DFT results

Ba3Ca2SnS6 in C2, monoclinic | HSE06 hybrid DFT | computed smallest direct gap: 2.843 eV
In2Ga2BN5 in R3m | r2SCAN meta-GGA | volume: 12 Å³/atom
RbCdP in P63/mmc, hexagonal, using the KCdP cell parameters | r2SCAN meta-GGA | computed band gap: 0.9 eV
InBNP in R3m, at 15 GPa | r2SCAN meta-GGA | lowest optical phonon at the zone centre (negative if imaginary): 139.7 cm⁻¹ | mean lattice thermal conductivity at 300 K: 99.92 W/(m K) | lattice thermal conductivity across the c axis at 300 K: 118.0 W/(m K) | lattice thermal conductivity along the c axis at 300 K: 63.87 W/(m K) | mean lattice thermal conductivity at 300 K with a single isotope of each element: 102.1 W/(m K)